diamond cubic Si (space group Fd-3m), Au on Si's site next to Ga on Si's site, net spin 1 μB at charge -1 and 0 μB at charge -2 by DFT (r2SCAN) (remark: one charge would lose its carrier to a band; such barriers missed their lab check, and real ones can be far lower) -> Marcus-theory energy barrier to electron capture, initial charge -1 0.14 eV, Marcus barrier for hole capture in charge state -2 1.66 eV
bixbyite In2O3 (space group Ia-3, cubic), pair made of indium-site zinc and a missing indium atom, 6-fold O-coordinated In site (mean distance 2.18 Å) and 6-fold O-coordinated In site (mean distance 2.19 Å), total magnetic moment 2 μB for q = 0 and 1 μB for q = -1 by HISS (remark: a lower electronic state was found; the host also self-traps holes; such barriers missed their lab check, and real ones can be far lower) -> Marcus barrier for hole capture in charge state -1 0.01 eV